Computed values

PBE0-D3(BJ)//ωB97X-D3(BJ) run on the gas-phase dissociative electron attachment e⁻ + TMDSO → CH3SiH(O)CH3⁻ + SiHMe2, parent molecule: 1,1,3,3-tetramethyldisiloxane (remark: not checked against measurements) finished: thermochemical threshold energy at 0 K = 2.64 eV
B2GP-PLYP-D3(BJ)//ωB97X-D3(BJ) run on gas-phase ion-pair formation e⁻ + ZrCl3(OPh) → ZrCl3⁺ + OPh⁻ + e⁻ (remark: not checked against measurements) finished: thermochemical threshold energy at 0 K = 9.96 eV
r²SCAN-D4//ωB97X-D3(BJ) run on gas-phase dissociative ionization e⁻ + SnH2(NMe3) → SnH(NMe3) + H⁺ + 2 e⁻ (remark: not checked against measurements) finished: thermochemical threshold energy at 0 K = 16.30 eV
ωB97M-V//ωB97X-D3(BJ) run on gas-phase dissociative ionization e⁻ + AlH3(SMe2) → AlH2(SMe2)⁺ + H + 2 e⁻ (remark: not checked against measurements) finished: thermochemical threshold energy at 0 K = 9.12 eV
ωB97M-V//ωB97X-D3(BJ) run on MoBr3⁻ + Cl dissociation channel of electron attachment to an isolated MoClBr3 molecule (remark: not checked against measurements) finished: thermochemical threshold energy at 0 K = 0.55 eV
B2GP-PLYP-D3(BJ)//ωB97X-D3(BJ) run on gas-phase dissociative electron attachment e⁻ + GeH3(NEt2) → GeH3⁻ + NEt2 (remark: not checked against measurements) finished: thermochemical threshold energy at 0 K = 1.49 eV
B2GP-PLYP-D3(BJ)//ωB97X-D3(BJ) run on gas-phase dissociative electron attachment e⁻ + BMe(OH)2 → BMe(OH) + OH⁻ (remark: not checked against measurements) finished: thermochemical threshold energy at 0 K = 4.51 eV
B2GP-PLYP-D3(BJ)//ωB97X-D3(BJ) run on the gas-phase dissociative ionization e⁻ + GaH2(NEtMe) → GaH2 + NEtMe⁺ (rearranged) + 2 e⁻ (remark: not checked against measurements) finished: thermochemical threshold energy at 0 K = 8.66 eV
PBE0-D3(BJ)//ωB97X-D3(BJ) run on HfCl4⁻ formation through loss of neutral C2H4 in DEA to gaseous HfCl4(C2H4) (remark: not checked against measurements) finished: thermochemical threshold energy at 0 K = -0.92 eV
ωB97M-V//ωB97X-D3(BJ) run on reaction TaO2I(g) + e⁻ → TaOI(g) + O⁻(g) (remark: not checked against measurements; a ground state's spin is unsure) finished: thermochemical threshold energy at 0 K = 5.47 eV
B2GP-PLYP-D3(BJ)//ωB97X-D3(BJ) run on the gas-phase dissociative ionization e⁻ + ZrCl3(Me-amd) → ZrCl3 + Me-amd⁺ (rearranged) + 2 e⁻, Me-amd: N,N'-dimethylacetamidinato (remark: not checked against measurements) finished: thermochemical threshold energy at 0 K = 13.10 eV
PBE0-D3(BJ)//ωB97X-D3(BJ) run on the gas-phase dissociative ionization e⁻ + Mg(vinyl)Cl → Mg(vinyl) + Cl⁺ + 2 e⁻ (remark: not checked against measurements) finished: thermochemical threshold energy at 0 K = 17.72 eV
ωB97M-V//ωB97X-D3(BJ) run on gas-phase negative-ion formation process PtF + e⁻ → F⁻ + Pt (remark: not checked against measurements; a ground state's spin is unsure) finished: thermochemical threshold energy at 0 K = 0.27 eV
CCSD(T)//ωB97X-D3(BJ) run on C2HF⁺ + F + 2e⁻ channel in electron ionization of gas-phase CF2=CH, parent molecule: 2,2-difluorovinyl radical (remark: not checked against measurements) finished: thermochemical threshold energy at 0 K = 13.83 eV
CCSD(T)//ωB97X-D3(BJ) run on gas-phase dissociative electron attachment e⁻ + ZrCl2(NMe2) → ZrCl2⁻ + NMe2 (remark: not checked against measurements) finished: thermochemical threshold energy at 0 K = 2.68 eV
CCSD(T)//ωB97X-D3(BJ) run on gas-phase dissociative ionization e⁻ + SnMe2I → SnMe2⁺ + I + 2 e⁻ (remark: not checked against measurements) finished: thermochemical threshold energy at 0 K = 9.51 eV
PBE0-D3(BJ)//ωB97X-D3(BJ) run on the gas-phase dissociative ionization e⁻ + Mg(NH2)(NEt2) → Mg(NH2) + NEt2⁺ (rearranged) + 2 e⁻ (remark: not checked against measurements) finished: thermochemical threshold energy at 0 K = 8.01 eV
B2GP-PLYP-D3(BJ)//ωB97X-D3(BJ) run on gas-phase dissociative ionization e⁻ + HfCp2(OH) → HfCp(OH)⁺ + Cp + 2 e⁻ (remark: not checked against measurements) finished: thermochemical threshold energy at 0 K = 10.54 eV
r²SCAN-D4//ωB97X-D3(BJ) run on gas-phase dissociative electron attachment e⁻ + BCl3(NMe3) → BCl2(NMe3)⁻ (as loosely held pieces) + Cl (remark: not checked against measurements) finished: thermochemical threshold energy at 0 K = 4.85 eV
r²SCAN-D4//ωB97X-D3(BJ) run on gas-phase dissociative ionization e⁻ + GaBr3(NCMe) → GaBr2(NCMe)⁺ + Br + 2 e⁻, NCMe: acetonitrile (remark: not checked against measurements) finished: thermochemical threshold energy at 0 K = 10.01 eV
r²SCAN-D4//ωB97X-D3(BJ) run on gas-phase dissociative ionization e⁻ + 2-C4F6 → CF3CC + CF3⁺ + 2 e⁻, parent molecule: hexafluoro-2-butyne finished: thermochemical threshold energy at 0 K = 14.20 eV
r²SCAN-D4//ωB97X-D3(BJ) run on the gas-phase dissociative ionization e⁻ + SiCl3(SH) → SiCl2(SH) + Cl⁺ + 2 e⁻ (remark: not checked against measurements) finished: thermochemical threshold energy at 0 K = 17.51 eV
B2GP-PLYP-D3(BJ)//ωB97X-D3(BJ) run on gas-phase ion-pair formation e⁻ + V(NEtMe)4 → V(NEtMe)3⁻ + NEtMe⁺ (rearranged) + e⁻ (remark: not checked against measurements) finished: thermochemical threshold energy at 0 K = 7.90 eV
PBE0-D3(BJ)//ωB97X-D3(BJ) run on the gas-phase dissociative ionization e⁻ + Hf(NH2)(NMe2)2 → Hf(NMe2)2 + NH2⁺ + 2 e⁻ (remark: not checked against measurements) finished: thermochemical threshold energy at 0 K = 15.42 eV
B2GP-PLYP-D3(BJ)//ωB97X-D3(BJ) run on gas-phase EI fragmentation ICN + e⁻ → [CI]⁺ + N + 2e⁻, parent molecule: cyanogen iodide (remark: this method's mean absolute error is over its lab check's limit) finished: thermochemical threshold energy at 0 K = 16.78 eV
CCSD(T)//ωB97X-D3(BJ) run on gas-phase EI fragmentation InH3(NH3) + e⁻ → [InH2(NH3)]⁺ + H + 2e⁻ (remark: not checked against measurements) finished: thermochemical threshold energy at 0 K = 8.79 eV
PBE0-D3(BJ)//ωB97X-D3(BJ) run on gas-phase dissociative electron attachment e⁻ + TiF2(NMe2) → TiF(NMe2) + F⁻ (remark: not checked against measurements) finished: thermochemical threshold energy at 0 K = 3.19 eV
B2GP-PLYP-D3(BJ)//ωB97X-D3(BJ) run on gas-phase dissociative ionization e⁻ + SiH(NHMe) → SiH + NHMe⁺ (rearranged) + 2 e⁻ (remark: not checked against measurements) finished: thermochemical threshold energy at 0 K = 10.24 eV
r²SCAN-D4//ωB97X-D3(BJ) run on gas-phase dissociative ionization e⁻ + ZnMe(SiCl3) → Zn(SiCl3) + CH3⁺ + 2 e⁻ (remark: not checked against measurements) finished: thermochemical threshold energy at 0 K = 12.97 eV
ωB97M-V//ωB97X-D3(BJ) run on gas-phase dissociative electron attachment e⁻ + Hnacnac → CH3NHC(CH2)CHC(CH3)NCH3 + H⁻, parent molecule: N,N'-dimethyl-2,4-pentanediimine (enamine) (remark: not checked against measurements) finished: thermochemical threshold energy at 0 K = 2.96 eV
r²SCAN-D4//ωB97X-D3(BJ) run on gas-phase dissociative ionization e⁻ + MoO2Cl(NEtMe) → MoOCl(NEtMe)⁺ + O + 2 e⁻ (remark: not checked against measurements) finished: thermochemical threshold energy at 0 K = 13.91 eV
PBE0-D3(BJ)//ωB97X-D3(BJ) run on dissociative (e,2e) ionization of gas-phase In(SH)3 to SH⁺ and neutral In(SH)2 (remark: not checked against measurements) finished: thermochemical threshold energy at 0 K = 13.35 eV